Simulation summary

* CrThN2 (P4/nmm): r2SCAN density 9.71 g/cm^3, ΔE vs. competing phases 316 meV atom⁻¹, atomization energy per atom 5.86 eV atom⁻¹, density of states at the Fermi energy 0.21 per eV per atom
* fergusonite LaNbO4 (C2/c): r2SCAN κph,a (300 K, r2SCAN BTE) 2.83 W/(m·K), phonon thermal conductivity along b at 300 K from r²SCAN Boltzmann transport calculations 2.34 W/(m·K), lattice thermal conductivity κL in the c direction at 300 K from the phonon BTE with the r2SCAN functional 3.32 W/(m·K), r2SCAN BTE mean free path Λ50 at 50% thermal conductivity accumulation at 300 K 5.7 nm, Tr(κL)/3 of the isotopically pure material at 300 K (BTE, r2SCAN functional) 2.84 W/(m·K), 4ph scattering rate Γ_4ph normalised by the total rate for heat-carrying modes at 300 K (BTE with r2SCAN force constants) 20.0 %
* CdSnSbP (Cc, No. 9): HSEsol calculated band-gap energy 0.6 eV
* MgHg2 (I4/mmm): r2SCAN G 11 GPa, Young modulus 32 GPa